Computed values

[r2SCAN+rVV10] Y/Ta co-doped tetragonal HfO2 (P42/nmc) with 6.25% Y and 6.25% Ta on the cation sites, clamped to the polar phase's (001) plane at -2% biaxial strain, in its own lowest orientation, one quasi-random Hf28Y2Ta2O64 cell (remark: this method missed its lab check; the tetragonal cell is distorted, and is tetragonal only on average): mean static dielectric constant at fixed strain = 29.9, out-of-plane static k value at fixed strain (4-fold axis perpendicular to the film plane) = 18.7, lowest principal static κ at fixed strain = 18.6, intermediate principal static dielectric constant at constant strain = 31.4, largest principal static dielectric constant at fixed strain = 39.6